{"compound": "Mn5O8", "space_group": "C2/m", "system": "temperature: 780", "method": "Boltzmann equation in the hybrid HSE06", "mean relative phonon linewidth at 780 K (BTE, HSE06) [%]": 3.30, "coherence fraction κC/κL at 780 K (HSE06, BTE) [%]": 13.26}